{"compound": "gaseous YCl3(SMe2)", "system": "name: trichloro(dimethyl sulfide)yttrium", "method": "ωB97M-V//ωB97X-D3(BJ)", "cation relaxation energy (E_relaxed − E_neutral geometry) [eV]": -1.34}
{"compound": "gas-phase formation of BCl₂CH₃ and Al(CH₃)₂Cl from BCl₃ and Al(CH₃)₃ via ligand exchange", "method": "ωB97M-V//ωB97X-D3(BJ)", "remark": "not checked against measurements", "ΔH‡(298 K) relative to separated reactants on the singlet surface [kJ/mol]": -0.2}
{"compound": "TaN(101̄1) surface reaction Ta(NH₃)Br₅* → Ta(NH₂)Br₅* + H* (ε phase, N-terminated slab)", "method": "RPBE//rev-vdW-DF2", "remark": "this method puts whole depositions too far uphill", "reaction energy relative to isolated adsorbed species, without coadsorbate interactions [eV]": -1.24}
{"compound": "InGaZnO₄", "space_group": "P2/m", "system": "lithium-hydrogen pair (Li_Zn–Hᵢ), with its cations ordered, net spin 1 μB at charge +1 and 0 μB at charge 0", "method": "hybrid DFT (HSE06)", "remark": "such barriers missed their lab check, and real ones can be far lower", "height of the crossing point above the initial-state minimum in the configuration coordinate diagram, electron capture at q = +1 [eV]": 0.53}